## reaction Ru(C2H5)Cp(CO)2* → Ru(cyclo[CCHCHCHCH])(C2H5)(CO)2* + H* on Ru(10-11)
harmonic transition-state theory on rev-vdW-DF2 results
remark: this method missed its lab check on barriers; a ligand is bound by another atom than usual; a pose with a barely broken bond is lower
log10 of the reverse rate coefficient in s⁻¹ per surface site at 300 °C, for unit coverages of the reacting species: -3.4

## quartz (silica) (P3_221, #154), interstitial Na atom, spin-polarized, total moment 1 μB at charge state 0 and 0 μB at charge state -1, not the lowest-energy structure but a metastable one at charge state -1
HISS results
remark: one charge is never the lowest (negative U); such values missed their lab check
E_abs for electron photoemission to the conduction band from q = -1 (vertical): 5.29 eV
photon energy of vertical emission on hole capture at charge -1, if radiative: 3.68 eV

## AlMe3 adsorbed on bare monoclinic WO3(001), coverage 0.92 per nm², reacted: split into AlC2H6 (on O) and CH3 (on O), 1 Al-C bond opened
r2SCAN+rVV10 results
remark: not checked against measurements; electrons probably enter the slab's conduction band, so it's sensitive to the cell and method; counts from the monomer, though the vapour can be largely dimers; other products may be lower
adsorption energy of the reacted state relative to the gas-phase molecule (negative if exothermic): -2.56 eV

## clean GaAs(110) surface, reaction In (adatom) + Ga (top layer) → In (top layer) + Ga (adatom) (an adatom's exchange into the top layer), 1.35 nm² simulation cell
HSE06-D3(BJ)//r2SCAN+rVV10 results
remark: not checked against measurements
reaction energy (ΔE_rxn): 0.48 eV

## splitting of chemisorbed CH3N into adsorbed CH3 and a nitrogen adatom on Si-terminated NbSi2(10-12)
RPBE//rev-vdW-DF2 results
remark: the surface itself rearranges
activation barrier relative to the adsorbed reactant: 1.91 eV

## amorphous InGaZnO4, In atom (bonded to 5 O; 3.78 Å from the defect) at an O vacancy holding one H (charge +1; as H on metal; the missing O was bonded to 1 In, 1 Ga and 1 Zn; nearest metals Ga at 1.8 Å, Zn at 2.1 Å, In at 2.4 Å, Zn at 3.0 Å and Ga at 3.5 Å)
r2SCAN results
remark: such values missed their lab check, which had only other elements; a learned potential made the glass; includes a lasting rearrangement of the glass; the sign means little, as η is near 1
C_Q (e²qQ/h) of ¹¹⁵In: 185 MHz
quadrupole asymmetry parameter η: 0.94

## hydroxylated α-Al2O3 (0001) facet with bridge-bonded OH at a surface concentration of 15.3/nm², C atom (in C9H17N2Zr; bonded to H, 2 C and Zr; one of 5 alike) of the adsorbed product of the step O-H* + ZrCp(NMe2)3 → O-Zr(C5H5)(NMe2)2* + HNMe2, surface concentration Γ = 0.73 nm⁻²
r2SCAN ΔSCF on r2SCAN+rVV10 geometries results
remark: not checked against measurements; the product may have lower forms
core-level C 1s binding-energy shift (relative to C bonded to H, 2 C and Zr in gaseous ZrCp(NMe2)3): -1.58 eV
initial-state part of the C 1s shift (relative to C bonded to H, 2 C and Zr in gaseous ZrCp(NMe2)3): -0.79 eV
final-state (screening) part of the C 1s shift (relative to C bonded to H, 2 C and Zr in gaseous ZrCp(NMe2)3): -0.79 eV

## bare (010) surface of NiSi (space group Pnma, b < a and b < c), surface Ni atom (bonded to 4 Si, and to Cl and W of the adsorbate; 0.3 Å above the adsorbate-free surface's top heavy atom) beside intact adsorbed WOCl4, surface concentration Γ = 0.89 nm⁻²
r2SCAN+rVV10 results
remark: the thin slab distorts; the surface is metastable, as it has a lower form; at best metastable, as a reacted form is lower
smallest bond length d(Ni–Si): 2.28 Å
length of the longest nickel–silicon bond: 2.34 Å
nickel–chlorine bond distance to the adsorbate: 2.25 Å
nickel–tungsten bond distance to the adsorbate: 2.71 Å

## t-HfO2 (space group P42/nmc) with 12.5% P on the cation sublattice and 3.12% compensating cation vacancies per cation site, 0 GPa, Hf27P4O64 quasirandom supercell, single configuration
r2SCAN+rVV10 results
remark: the tetragonal cell is distorted, and is tetragonal only on average
density: 9.343 g cm⁻³
effective polar optical phonon frequency: 258 cm⁻¹

## the gas-phase dissociative electron attachment e⁻ + CaH2 → CaH⁻ + H
ωB97M-V//ωB97X-D3(BJ) results
remark: not checked against measurements
thermodynamic threshold energy at 0 K: 1.84 eV

## gallium nitride (P6_3mc, #186), Mg substituting for Ga at a mixed (a+c) threading dislocation, slip vector 1/3⟨11-23⟩, slip plane (1-100), line sense [0001], minimum-energy core found, single defect in a cell 10.4 Å long along the line
HSE06 on r2SCAN geometries results
remark: not checked against measurements
equilibrium charge state q at the dislocation core for EF = E_VBM + Eg/2: -1 e
stable q (bulk site, EF − EV = Eg/2): -1 e
(+1/-1) transition level above the bulk valence band maximum for the defect at the dislocation core: 1.39 eV
0/-1 charge-state transition energy in the bulk crystal, away from the dislocation, referenced to the bulk valence band edge: 0.11 eV

## In/Nb co-doped tetragonal HfO2 (P42/nmc) with 6.25% In and 6.25% Nb on the cation sites, 0 GPa, Hf28In2Nb2O64 quasirandom supercell, single configuration
r2SCAN results
remark: the same calculation in r2SCAN+rVV10 missed its lab check; the tetragonal cell is distorted, and is tetragonal only on average
total energy difference with respect to the polar Pca2_1 polymorph: 62.6 meV per formula unit

## dissociation of adsorbed PF2 into PF* and F* on Si-terminated t-MoSi2(112) (tetragonal)
RPBE//rev-vdW-DF2 results
remark: not checked against measurements
ΔEr (each adsorbed species calculated separately): -1.34 eV

## N at the Σ5 (310)[001] symmetric tilt grain boundary in fcc Rh, interstitial, 1.09 solute atoms per nm²
LAK + Landauer transport results
remark: the same calculation in r2SCAN missed its lab check on pure metals' clean boundaries; may not be converged
ΔRA relative to the clean boundary: 0.012 fΩ m²
ASR (area-specific resistance): 0.514 fΩ m²
⟨R⟩, average electron reflection probability: 55.0 %
Landauer–Büttiker conductance per unit area: 1.071 ×10¹⁵ S/m²

## AlClF2(ads) → AlClF(ads) + F(ads) on Al-terminated γ-TiAl(110)
RPBE//rev-vdW-DF2 results
activation barrier relative to the adsorbed reactant: 0.64 eV
apparent activation barrier, referenced to the gas-phase reactant: -0.94 eV

## Mg atom inserted into amorphous Al2O3, in the 0 charge state, mean over the most stable site of each cell
HSE06 on r2SCAN geometries results
remark: not checked against measurements; a learned potential made the glass; charge or spin leaves the guest in some cells
solution energy referenced to the isolated Mg atom: -0.84 eV

## isolated slab with 8 metal-atom layers built from bulk ferroelectric Pca21 Hf0.5Zr0.5O2 in the (101) orientation, polar axis c, Hf and Zr in alternate planes, with 1 × (O replaced by N on the positive face and O replaced by F on the negative face) per 37 Å² cell
r2SCAN+rVV10 results
remark: not checked against measurements
interlayer relaxation between cation layers 1 and 2 relative to the bulk (numbered from the positive polar surface): -7.0 %
interlayer relaxation between cation layers 2 and 3 relative to the bulk (numbered from the positive polar surface): 0.1 %
interlayer relaxation between cation layers 3 and 4 relative to the bulk (numbered from the positive polar surface): 1.5 %
interlayer relaxation between cation layers 4 and 5 relative to the bulk (numbered from the positive polar surface): 0.2 %
interlayer relaxation between cation layers 5 and 6 relative to the bulk (numbered from the positive polar surface): -1.7 %
interlayer relaxation between cation layers 6 and 7 relative to the bulk (numbered from the positive polar surface): 5.3 %

## C54 titanium disilicide (Fddd, #70), Ga dopant on a Ti site
r2SCAN results
remark: not checked against measurements
P_min, lowest principal value of the elastic dipole tensor Pij (P > 0 for expansion): -1.0 eV
second-largest principal component of the elastic dipole tensor (positive if the defect expands the lattice): 3.7 eV
elastic dipole tensor, max. principal value (> 0 for expansion): 6.7 eV

## hcp Ru(0001) / Y-terminated C15 Al2Y(111) junction, lowest layer listed first, 4 and 1 surface cells matched, strain within 1.3%, close-packed rows parallel
PBEsol results
remark: the same calculation in r2SCAN missed its lab check; an idealized interface
work of adhesion between the lower Ru and the upper Al2Y: 4.17 J/m²

## hydroxylated monoclinic ZrO2(-111) with 4.5 bridging OH nm⁻², reaction MoCl5 → MoCl4* + Cl*, 1.33 nm² periodic slab model
rev-vdW-DF2//r2SCAN+rVV10 results
remark: not checked against measurements; other bonds change too
reaction energy with the products still adsorbed, referenced to the separated reactants: -3.09 eV

## vacancy on the Si sublattice at the Si/Ta-terminated (11-20) facet of TaSi2 (C40), lowest-energy termination, no surface reconstruction
r2SCAN + transition-state theory with r2SCAN vibrations results
remark: this method missed its lab check on pure metals' adatoms; its lowest form is Si vacancy plus Si on Ta's site plus Ta on Si's site; this ideal face wouldn't be stable in equilibrium
log10 of the defect diffusivity perpendicular to [001] in cm²/s at 300 °C: -16.3
log10(δD_s / cm³ s⁻¹) at 100 °C across [001], stoichiometric crystal: -47.4
log10(δD_s / cm³ s⁻¹) at 300 °C across [001], stoichiometric crystal: -33.9
log10(δD_s / cm³ s⁻¹) at 400 °C across [001], stoichiometric crystal: -30.1

## gas-phase dissociation PtMe2(cod) → PtMe(cod) + CH3, cod: 1,5-cyclooctadiene
PBE0-D3(BJ)//ωB97X-D3(BJ) results
remark: not checked against measurements
bond dissociation energy (BDE) at 0 K: 2.99 eV

## one added water molecule (whole or as two hydroxyls) in amorphous In-Zn oxide (In:Zn = 2:1), charge 0, as two hydroxyls, with O bonded to Zn at 1.94 Å, In at 2.18 Å, Zn at 2.23 Å, and O bonded to Zn at 2.20 Å, In at 2.20 Å, In at 2.21 Å
r2SCAN results
remark: a learned potential made the glass
highest harmonic frequency from a partial Hessian of the defect atoms only: 3679 cm⁻¹
average Bader effective charge of the O in question: -1.27 e

## non-crystalline In–Ga–Zn oxide with [In]:[Ga]:[Zn] = 3:1:1, O atom (bonded to 2 In and 1 Ga; 2.97 Å from the defect) at an O vacancy holding two H (charge +2; as one H on metal and a hydroxyl; the missing O was bonded to 1 In and 3 Zn; nearest metals In at 2.0 Å, Zn at 2.1 Å, Zn at 2.3 Å, Zn at 2.8 Å and Zn at 3.1 Å)
r2SCAN results
remark: not checked against measurements; a learned potential made the glass; without the cell's charged background, about 0.2 eV higher per unit of positive charge; with the core hole its sign may differ
initial-state O 1s binding energy relative to the average for oxygen in the defect-free film: -0.54 eV
initial-state ΔBE(O 1s) vs. the same atom without the defect: 0.02 eV